Calculated properties

1. Mo(110), with half a layer of O in threefold hollows (2×1), one impact of a neutral 50 eV Ar atom, incident at 55° from the normal, on a line that passes 1.28 Å from O 1.1 Å above the top and 1.56 Å from Mo at the top, slab at 0 K: r2SCAN molecular dynamics (remark: not checked against measurements; one trajectory, not a mean) number of the slab's bonds left broken (between the atoms that remain, after relaxing) 7, number of new bonds in the slab (between the atoms that remain, after relaxing) 5